Within DFT (r2SCAN), the Mo-terminated A15 Mo3Al(001) / 7 atomic planes of Ta-terminated rock-salt TaN(111) / Mo-terminated A15 Mo3Al(001) junction (listed from the bottom up, matched at 5:15:5 surface cells, strained by up to 2.1%, each crystal's close-packed rows turned from the last one's by 13° then 13°) (remark: an idealized interface; a lower structure may exist) is found to have an interlayer spacing at the bottom Mo<sub>3</sub>Al/TaN interface of 1.83 Å, a shortest Al-Ta distance across the bottom TaN/Mo<sub>3</sub>Al interface of 2.74 Å, a shortest Mo-N distance across the bottom TaN/Mo<sub>3</sub>Al interface of 3.26 Å and a shortest Mo-Ta distance across the bottom TaN/Mo<sub>3</sub>Al interface of 2.39 Å.